First-principles data

| Formula | Symmetry | System | Method | Remark | Result |
|---|---|---|---|---|---|
| InGaZnO4 | #10 | Sn(Ga)-V(Ga) pair, ordered-cation model, N↑ − N↓ equivalent to 1 μB at q = +1 and 2 μB at q = 0, q = +1 not in its lowest-energy configuration but a metastable one | DD-r2SCAN | may be a broken-symmetry spin state; one charge is never the lowest (negative U); the spin is unsure; the carrier's state changes on the way, so the curve is extrapolated; such barriers missed their lab check, and real ones can be far lower | ΔEb for e⁻ capture (Marcus), initial charge state +1 0.56 eV |
| hexagonal La2O3 | P-3m1 | Sb on La's site, net spin 1 μB at charge +1 and 0 μB at charge 0 | DD-r2SCAN | one charge is never the lowest (negative U); the host also self-traps holes; such barriers missed their lab check, and real ones can be far lower | Marcus barrier for valence-band hole capture by the 0 charge state 0.25 eV |
| diamond cubic Si | - | N(Si)-C(i) pair, total spin moment of 0 μB in the +1 charge state and 1 μB in the 0 charge state | r2SCAN | other motions may carry the capture; the carrier changes its orbital on the way; such barriers missed their lab check, and real ones can be far lower | ΔEb for e⁻ capture (Marcus), initial charge state +1 0.25 eV |
| alpha-Al2O3 | R-3c | interstitial Cu, net spin 1 μB at charge +2 and 0 μB at charge +1 | HISS | such barriers missed their lab check, and real ones can be far lower | Marcus barrier for valence-band hole capture by the +1 charge state 0.54 eV |